Computed values

1. hydroxylated α-cristobalite SiO2(101) (single silanols, 4.9 OH/nm²), band of the Si-O stretch of OH bonded to Si (mixed with the motion of the slab's own bonds; the higher in wavenumber of 2 such; one mode per cell) at the reacting site after the step O-H* + SiH3(NiPr2) → O-SiH3* + HNiPr2, 1.6 nm² surface cell: GGA-PBEsol (remark: not checked against measurements; another conformer than in r2SCAN+rVV10; the product may have lower forms; rough, from few k-points) IIR per cell (in-plane, x + y) 110 km/mol